Simulation summary

At the DFT-r2SCAN level, Zn8Al in I4/mmm, tetragonal shows a 3d-projected electron count per Zn site in the occupied bands of 10, an EF-referenced center of mass of the occupied Zn 3d partial DOS of -7.91 eV, a 3p-projected electron count per Al site in the occupied bands of 3.4 and an EF-referenced center of mass of the occupied Al 3p partial DOS of -4.31 eV.
According to DFT-r2SCAN, Ti8FeCu3 in P4/mmm has a N_3d(EF) of Ti in states/(eV·Ti atom) of 0.52, a N_3d(EF) of Fe in states/(eV·Fe atom) of 0.44 and a N_3d(EF) of Cu in states/(eV·Cu atom) of 0.073.